Calculated properties

LDA predicts that ordered Ba$_{0.25}$Sr$_{0.75}$SbH (space group P1, No. 1) (remark: doubtful: it includes the strain energy of another functional's geometry) has a BaSbH–SrSbH mixing energy (P1 endmembers as reference) of 4.646 meV/atom.